Calculations on gaseous MoO2(NMe2) (name: (dimethylamido)dioxomolybdenum) with binary-encounter-Bethe (BEB) theory on Hartree-Fock orbitals with an ωB97M-V threshold (remark: not checked against measurements; Hartree-Fock's electronic state may differ from DFT's) yield a maximum total EI cross section of 13.6 Å² and an E(σ_max) for electron-impact ionization of 86 eV. With optB86b-vdW, we obtain for an antiparallel bilayer of SnS2 on HfS2 midway between AbC AcB and AbC BaC stacking (sites lettered from the bottom, anions in capitals, strained to a common lattice) (remark: not checked against measurements; sensitive to the choice of valence shells) a total energy minus that of the AbC AcB-stacked structure of 19.12 meV per unit cell and an interlayer spacing d (between the facing atomic planes) of 3.106 Å. Calculations on Al on Si's site at the Frank partial of interstitial type in Si in Fd-3m (Burgers vector 1/3⟨111⟩, line along ⟨110⟩, fault plane (111), core structure: 5/7 ring, with every atom fourfold, one defect per 15.4 Å of line) with r2SCAN (remark: not checked against measurements) yield an ε(0/-1) − E_VBM,bulk at the core of 0.27 eV. With r2SCAN, we obtain for an In atom (neighbours O at 2.03, 2.10, 2.11 and 2.17 Å; nearest metal Zn at 2.95 Å; 2.18 Å from the defect) at an O vacancy (charge +1; the missing O was bonded to 3 In; nearest metals In at 2.2 Å, In at 2.3 Å, In at 3.0 Å, Zn at 3.2 Å and In at 3.7 Å) in InGaZnO4 (amorphous, low density, 4.75 g/cm³) (remark: not checked against measurements; a learned potential made the glass; this method's Ga and In couplings were 30 to 70% too small in two measured radicals; the isotropic part lacks core polarization; this form is never the stable one in HSE06) an a_iso(¹¹⁵In) of 1531 MHz, a ¹¹⁵In HFCC (smallest-magnitude principal component) of 1498 MHz, a ¹¹⁵In hyperfine coupling tensor principal component (intermediate in magnitude) of 1499 MHz and a largest-magnitude eigenvalue of the In-115 hyperfine matrix of 1597 MHz.